When Cu4CrSe4 (I-42m, #121) (at T = 300 K) is calculated with r2SCAN, the median mean free path (MFP) of heat-conducting phonons is 90 nm, the median group speed of heat-conducting phonon modes is 2.1 km s⁻¹ and the median lifetime of heat-carrying phonons is 33 ps. We ran HSE06 with spin–orbit coupling on Nb5Ga13 (Cmmm, #65) and found that its intrinsic Seebeck coefficient along the a axis at 300 K is 13 μV K⁻¹, its intrinsic Seebeck coefficient along the a axis at 600 K is 28 μV K⁻¹ and its intrinsic Seebeck coefficient along the a axis at 900 K is 42 μV K⁻¹.